Computed values

crystal; space group; method; remark; result
Cs5Mo4AsO16; #2; r2SCAN; -; "theoretical density 4.29 g/cm3; energy relative to competing phases 24 meV per atom; atomization energy per atom 5.00 eV per atom"
NaCl-type holmium monosulfide; -; HSE06; 4f levels left out; theoretical band gap E_g 0.0 eV